HSE06 hybrid DFT gives the Cd(Hg)^0 defect (site 1 of 2) in Zn3Hg2CdTe6 [Pm] (24-atom cell) a calculated width of the largest electronic gap close to EF of 1.256 eV and a calculated energy gap between occupied and unoccupied states of 1.256 eV.

PET-OMat-S (machine-learned potential) predicts that the Mg(Al)^0 defect in AlMg2NaS4 [I-42m] (64-atom cell, from the pure elements) has a defect formation enthalpy ΔHf of 0.64 eV.

TM predicts that the Mg(i)^0 defect in InZn2Mg5 [Fmmm] (32-atom cell, from the pure elements) (remark: doubtful: it includes the strain energy of another functional's geometry) has a defect formation enthalpy ΔHf of 0.38 eV.

HSE12s gives ZnTi3N [P63/mmc] a DOS within ~0.4 eV of EF of 0.306 states/eV per atom.

HSE06 hybrid DFT gives the (10-11) surface of Al7La6 [R-3m] (5.0 Å film) a calculated band gap of 0.00 eV.

HISS predicts that the (110) surface of Ag2Pt3 [I4/mmm] (5.9 Å film) has an E_vac − EF of 4.96 eV.

DFT-LDA gives CdZn3Se2Te2 [Amm2] (remark: doubtful: it includes the strain energy of another functional's geometry) a ΔEf of -0.48 eV/atom.

HSE06 hybrid DFT predicts that the (11-20) surface of MgVN2 [R-3m] (4.3 Å film) (remark: doubtful: this k-mesh is coarse for a metal) has an ionization potential (IP) of 4.79 eV.

SOGGA gives a neutral Mg vacancy (8-fold site) in Mg4Sc5Au [P4/mmm] (40-atom cell) a DOS within ~0.4 eV of EF of 1.139 states/eV per atom.

r2SCAN+rVV10 predicts that the Va(Te)^0 defect (site 4 of 5) in VMo3S3Te5 [P1] (24-atom cell) (remark: doubtful: the average over energy may be far from the value at the Fermi level itself, and can even change the other way) has a DOS within ~0.4 eV of EF of 0.245 states/eV per atom.

HSE06 hybrid DFT gives KCsS2 [Imm2] a calculated band gap of 2.78 eV.

GGA-PBEsol gives a (100) film of AgMgSr6 (about 9 Å thick ({110} on the underlying tetragonal axes), with Zn for the outermost Mg) a DOS within ~0.2 eV of EF of 1.122 states/eV per atom.